Ti2NiP2 in P63/mmc was studied in r2SCAN, where its field gradient Vzz (Ti) equals -0.52 ×10²¹ V/m², its field gradient's asymmetry (Ti) equals 0.00, its quadrupole coupling size (Ti) equals 3.11 MHz, its highest NQR line (Ti) equals 0.666 MHz, its field gradient Vzz (Ni) equals -0.35 ×10²¹ V/m² and its field gradient's asymmetry (Ni) equals 0.00. Within r2SCAN, Fe3Ni3Al2 in Pmmm is found to have an interband ε2 (3 eV) of 12 and an interband ε2 (5 eV) of 7.0. Within r2SCAN, tetragonal PtRhFe2 in P4/mmm, #123 is found to have an interband ε2 (0.5 eV) of 21, an interband ε2 (0.75 eV) of 30, an interband ε2 (1 eV) of 43, an interband ε2 (1.25 eV) of 47, an interband ε2 (1.5 eV) of 46 and an interband ε2 (2 eV) of 44. Within r2SCAN+rVV10, rhombohedral UBi2NaSe6 in R3, #146 is found to have a magnetisation of 0.040 T. Within r2SCAN+U, triclinic Np2K3O7 in P-1, #2 is found to have an energy above hull of 32 meV/atom and a density of 5.79 g/cm³. Within r2SCAN, ThOTe in P4/nmm is found to have a mean Bader charge (Th) of 2.45 e, a mean Bader charge (O) of -1.38 e and a mean Bader charge (Te) of -1.07 e. Within r2SCAN+rVV10, tetragonal Bi5LiNa4 in P4/mmm, #123 is found to have an absorption of a small sphere in water (400 to 700 nm) of 9.6 μm²/μm³ and an absorption of a small sphere in water (700 to 1350 nm) of 6.6 μm²/μm³. AgBi2CuSe4 in Pmn21 was studied in r2SCAN+rVV10, where its distance to the next valence band equals 0.11 eV. MgMnRu2C in P4/mmm was studied in r2SCAN, where its net moment equals 0.00 μB/atom. CaAu4ZnIn2 in R-3m was studied in r2SCAN, where its energy of formation equals -0.41 eV/atom. Within r2SCAN, Mg5In4Bi in P4/mmm (remark: elastically unstable) is found to have a density of 5.52 g/cm³. Within r2SCAN, tetragonal In2AuZr in P4/mmm, #123 is found to have a nearest neighbours (Au–In) of 3.06 Å and a nearest neighbours (Zr–In) of 3.06 Å. Within r2SCAN, monoclinic Sc6CO3N2 in C2/m, #12 is found to have a colour CIELAB (L*) of 34, a colour CIELAB (a*) of 36, a colour CIELAB (b*) of -26 and a colour CIELAB (C*) of 45. Within r2SCAN, ZrTaAs in Pnma is found to have an elastic constant (C44) of 113 GPa, an elastic constant (C55) of 80.2 GPa and an elastic constant (C66) of 137 GPa. Within r2SCAN + SOC, rhombohedral P4N3Cl11 in R3, #146 is found to have a valence split off energy of 0.10 eV, a valence spin splitting of 32 meV, a valence spin splitting coefficient α of 0.18 eV Å and a conduction spin splitting of 0.00 meV. tetragonal Pd2CaSi2 in P4/nmm, #129 was studied in r2SCAN, where its colour CIELAB (L*) equals 86, its colour CIELAB (a*) equals -2, its colour CIELAB (b*) equals 13 and its colour CIELAB (C*) equals 13. Within r2SCAN+rVV10, KCdNpCl6 in P-31c is found to have a sizes of spin moments (with spin-orbit coupling, Np) of 3.56 μB and a net spin moment (with spin-orbit coupling) of 3.88 μB per formula unit. Within r2SCAN+rVV10, monoclinic Sm2NdK3Se6 in C2/m, #12 (remark: 4f levels left out) is found to have an energy above hull of 1 meV/atom and a density of 4.79 g/cm³. rhombohedral LaKTe2 in R-3m, #166 was studied in r2SCAN+rVV10, where its elastic constant (C11) equals 56.9 GPa, its elastic constant (C12) equals 16.1 GPa, its elastic constant (C13) equals 18.7 GPa, its elastic constant (C33) equals 39.5 GPa, its elastic constant (C44) equals 20.1 GPa and its elastic constant (C14) equals 8.4 GPa. Within r2SCAN+U, trigonal CrYbTeO6 in P-31c, #163 is found to have an electrons per atom (filled shells, Te 5s) of 0.7, a band centre from the valence band top (filled shells, Te 5s) of -9.98 eV, an electrons per atom (filled shells, Te 5p) of 1.2, a band centre from the valence band top (filled shells, Te 5p) of -6.17 eV, an electrons per atom (filled shells, O 2p) of 5.0 and a band centre from the valence band top (filled shells, O 2p) of -3.26 eV. Within r2SCAN+rVV10, trigonal Mg2RaSb2 in P-3m1, #164 is found to have a volume of 33.4 Å³/atom. orthorhombic RuOBrCl in Imm2, #44 was studied in r2SCAN+rVV10, where its nearest neighbours (Ru–O) equals 1.84 Å, its nearest neighbours (Ru–Cl) equals 2.42 Å and its nearest neighbours (Ru–Br) equals 2.51 Å. Within r2SCAN+U, monoclinic V2MnMgO6 in C2/c, #15 is found to have a net moment of 0.70 μB/atom. monoclinic TiTl2S3 in P2_1/m, #11 was studied in r2SCAN+rVV10 shifted to the HSE06 gap, where its refractive index at 589 nm (at 23° from c) equals 3.60, its refractive index at 589 nm (along b) equals 4.06 and its refractive index at 589 nm (at 32° from a) equals 4.23. Within r2SCAN, orthorhombic ZnIrNi14 in Amm2, #38 is found to have a plasma frequency of 4.29 eV, a rms Fermi velocity of 2.60 ×10⁵ m/s, a resistivity times mean free path of 9.27 ×10⁻¹⁶ Ω m², a lowest plasma frequency of 3.89 eV, a highest plasma frequency of 4.60 eV and a resistivity times mean free path along best axis of 8.37 ×10⁻¹⁶ Ω m². tetragonal Ru3Y5 in I4/mcm, #140 was studied in r2SCAN, where its states at the Fermi level per eV per atom of its element (Y 4d) equals 0.62 and its states at the Fermi level per eV per atom of its element (Ru 4d) equals 0.72. triclinic Rh9Ru2Mn in P-1, #2 was studied in r2SCAN, where its volume equals 13.7 Å³/atom. Within r2SCAN+U+rVV10, monoclinic InFeRbCl6 in C2, #5 is found to have a mean electron mass of 8.50 m_e. orthorhombic Ni2SeS in Cmm2, #35 was studied in r2SCAN, where its permittivity at 633 nm (ε1) equals -4.6 and its permittivity at 633 nm (ε2) equals 6.7. Within r2SCAN, tetragonal Pt7HfGe2 in I4/mmm, #139 is found to have a resistivity times mean free path along worst axis of 22.3 ×10⁻¹⁶ Ω m². Mn2NiPd9 in P4/mmm was studied in r2SCAN, where its mean Bader basin volume (Mn) equals 10.8 Å³, its mean Bader basin volume (Ni) equals 11.2 Å³ and its mean Bader basin volume (Pd) equals 15.8 Å³. MgCdMnF6 in P-31c was studied in r2SCAN+U, where its volume equals 12.7 Å³/atom.